Calculated properties

Formula & Symmetry & Theory & Result \\
\hline
Hf₂Pt₄Sb₄Ti & I4̄2m, no. 121 & r2SCAN meta-GGA & distance to the convex hull 4 meV/atom; E_coh 5.50 eV per atom; density 11.28 g cm⁻³; SOC-corrected formation energy -0.918 eV per atom \\
chromium dichloride & Pnnm, no. 58 & r²SCAN+U & magnetic moment per atom 0.00 μB/atom \\
BaSrCu4V4O16 & I-42d & r2SCAN meta-GGA & basal-plane hole effective mass 15 mₑ; hole effective mass along the c axis 18 mₑ \\
AgGa₁₂Sc₃ & P4/mmm, no. 123 & r2SCAN meta-GGA & spectral width of the hyperbolic regime 0.00 eV; ⟨ε_2^inter⟩ (800–2500 nm) 70 \\
Br₂Cl₄Cs₂Np & I4/mmm, no. 139 & r²SCAN+rVV10 shifted to the HSE06 gap & direct absorption edge (α = 1 μm⁻¹) 3.62 eV; calculated energy difference ΔE (absorption onset minus band gap) 0.18 eV; direct absorption edge (α = 10 μm⁻¹) 5.00 eV; direct contribution to the absorption coefficient at 589 nm 0.00 per μm; maximum theoretical PV efficiency for a 0.5-micrometer-thick absorber (direct absorption only) 0.6 % \\
CoCu & R-3m & r2SCAN meta-GGA & electronic density of states at the Fermi level N(E_F) 0.53 per eV per atom \\
AgPSe₄Tl₂ & I4̄, no. 82 & r²SCAN+rVV10 & m_e* 0.61 mₑ \\
CuMn₂Pd₆ & P4₂/mnm, no. 136 & r2SCAN meta-GGA & average Mn Bader charge 0.95 e; average Pd Bader charge -0.35 e; average Cu Bader charge 0.17 e \\